Simulation summary

At the GGA-PBEsol level, Mn2SSe (space group R-3m) shows a largest spin moment on one atom of 3.907 μB.
According to AM05, the (101) facet of KFe2As2 (space group I4/mmm) (7.1 Å thin film) has a magnetic moment of 0.63 μB per atom.